When Si substituting for P in Al4PAsSb2 (space group R3m) (1 in 4) is calculated with DFT (LDA), the ΔE_sub is 1.8 eV.

When an indium-on-tin substitution (site 1 of 2) in GeK2Sb2Sn (space group P3m1) (on 1 of 8 sublattice sites) is calculated with DFT (LDA) (remark: doubtful: it includes the strain energy of another functional's geometry), the ΔE_sub is 0.5 eV.

When a silicon-on-arsenic substitution in As2Li2Mg3S (space group P4/mmm) (on 1 of 8 sublattice sites) is calculated with SevenNet-0 (machine-learned potential), the ΔE_sub is 1.6 eV.

We ran DFT-PBE on a phosphorus-on-sulfur substitution in CHf2S (space group R-3m) (on 1 of 7 sublattice sites) and found that its ΔE_sub is 0.5 eV.

We ran PET-OMat-S (machine-learned potential) on a phosphorus-on-selenium substitution (site 4 of 5) in a sheet of SSe5Sn3 (on 1 of 15 sublattice sites) and found that its ΔE_sub is 1.6 eV.

We ran PBE+D3(BJ) on Hg substituting for Sb in SbVS4 (space group P-6m2) (1 in 4) and found that its ΔE_sub is 1.1 eV.

We ran MACE-MPA-0 (machine-learned potential) on a barium-on-lanthanum substitution in LaN3O6 (space group R3m) (on 1 of 5 sublattice sites) (remark: doubtful: it relaxed to a cell whose proportions differ from the given one's by over 8%) and found that its ΔE_sub is 1.3 eV.

When a tellurium-on-sulfur substitution (site 1 of 2) in ordered GaSe0.5S0.5 (space group P3m1) (on 1 of 8 sublattice sites) is calculated with DFT (LDA) (remark: doubtful: it includes the strain energy of another functional's geometry), the ΔE_sub is 1.0 eV.

We ran PET-OMat-S+D3(BJ) (machine-learned potential) on an antimony-on-sulfur substitution in tungstenite (S2W) (space group P63/mmc) (+2.4% (0001) epitaxial strain, dopant fraction 1/16) and found that its ΔE_sub is 2.2 eV.

When a chlorine-on-oxygen substitution (site 2 of 3) in Ir3O8Rh (space group Cmmm) (on 1 of 16 sublattice sites) is calculated with DFT-PBE (remark: doubtful: it includes the strain energy of another functional's geometry), the ΔE_sub is 2.9 eV.

We ran DFT-PBEsol on an indium-on-tin substitution in ordered Sn0.125Si0.375Ge0.5 (space group R3m) (on 1 of 4 sublattice sites) and found that its ΔE_sub is 0.2 eV.

When a phosphorus-on-selenium substitution (site 2 of 2) in Cd2Se3TeZn2 (space group Pmm2) (on 1 of 12 sublattice sites) is calculated with DFT-PBE (remark: doubtful), the ΔE_sub is 1.7 eV.

We ran DFT (LDA) on F substituting for O (site 3 of 6) in Pb3ZrTi2O9 (space group Cm) (1 in 18) and found that its ΔE_sub is -0.1 eV.

We ran MACE-MPA-0+D3(BJ) (machine-learned potential) on Sb substituting for As in TaAs (space group I41md) (1 in 18) and found that its ΔE_sub is 1.6 eV.

We ran MACE-MPA-0 (machine-learned potential) on a chlorine-on-sulfur substitution in MoS2Se2Ti (space group P-6m2) (on 1 of 8 sublattice sites) (remark: doubtful: it includes the strain energy of another functional's geometry) and found that its ΔE_sub is -1.1 eV.

When a bismuth-on-tellurium substitution (site 1 of 3) in ordered PtSe1.25Te0.75 (space group P3m1) (on 1 of 9 sublattice sites) is calculated with MACE-MPA-0 (machine-learned potential) (remark: doubtful: it includes the strain energy of another functional's geometry), the ΔE_sub is 0.2 eV.

When a bismuth-on-germanium substitution in GeSi5 (space group P-3m1) (on 1 of 8 sublattice sites) is calculated with DFT-PBEsol, the ΔE_sub is 1.6 eV.

We ran DFT-PBE on Pb substituting for Bi in Au4SnBi (space group R3) (1 in 4) and found that its ΔE_sub is -0.1 eV.

When a phosphorus-on-selenium substitution (site 2 of 3) in ordered ZnSe0.5Te0.5 (space group P3m1) (on 1 of 9 sublattice sites) is calculated with DFT-PBE, the ΔE_sub is 1.6 eV.

When Zn substituting for Ga (site 1 of 3) in GaAlN2 (space group Cm) (1 in 9) is calculated with DFT (LDA) (remark: doubtful: it includes the strain energy of another functional's geometry), the ΔE_sub is 2.6 eV.

When a gallium-on-zinc substitution in MgO6Sn2Zn (space group R3) (on 1 of 4 sublattice sites) is calculated with PET-OMat-S (machine-learned potential), the ΔE_sub is -0.2 eV.

When a lead-on-gallium substitution (6-fold site) in ordered In0.5Ga0.5Sb (space group Cm) (on 1 of 8 sublattice sites) is calculated with r2SCAN+rVV10 (remark: doubtful: it includes the strain energy of another functional's geometry), the ΔE_sub is 0.0 eV.

When an indium-on-germanium substitution (5-fold site) in Be2CaGe2 (space group Cmme) (on 1 of 12 sublattice sites) is calculated with PET-OMAD-S (machine-learned potential), the ΔE_sub is 1.2 eV.

We ran PET-OMat-S (machine-learned potential) on a bismuth-on-silicon substitution in AlSiSr (space group P-6m2) (on 1 of 8 sublattice sites) and found that its ΔE_sub is 0.8 eV.

We ran rev-vdW-DF2 on a calcium-on-scandium substitution in Ge2Sc2Te5 (space group P-3m1) (on 1 of 8 sublattice sites) and found that its ΔE_sub is 0.4 eV.

When a vanadium-on-titanium substitution in H6LiSrTi (space group F-43m) (on 1 of 4 sublattice sites) is calculated with SevenNet-l3i5 (machine-learned potential), the ΔE_sub is 0.3 eV.

When a zirconium-on-scandium substitution in GaN3Sc2 (space group P-3m1) (on 1 of 8 sublattice sites) is calculated with MACE-MPA-0 (machine-learned potential), the ΔE_sub is 0.3 eV.

We ran DFT-r2SCAN on Sb substituting for Ge in beta-Ge3N4 (space group P63/m) (1 in 12) (remark: doubtful: it includes the strain energy of another functional's geometry) and found that its ΔE_sub is 3.8 eV.

When a boron-on-silicon substitution (site 2 of 2) in ordered Ge1.5Si1.5N4 (space group C2) (on 1 of 6 sublattice sites) is calculated with WC (remark: doubtful: it includes the strain energy of another functional's geometry), the ΔE_sub is 2.3 eV.

We ran SevenNet-0+D3(BJ) (machine-learned potential) on an iodine-on-tellurium substitution (3-fold site) in ordered Sb2Se1.5Te1.5 (space group P-1) (on 1 of 9 sublattice sites) and found that its ΔE_sub is -0.6 eV.

We ran DFT-PBEsol on As substituting for Ge in Si4GeC3 (space group P-43m) (1 in 4) (remark: doubtful: it includes the strain energy of another functional's geometry) and found that its ΔE_sub is -1.5 eV.

When a nitrogen-on-carbon substitution (site 1 of 5) in CSi (space group P3m1) (on 1 of 20 sublattice sites) is calculated with r2SCAN+D3(BJ) (remark: doubtful: it includes the strain energy of another functional's geometry), the ΔE_sub is -0.1 eV.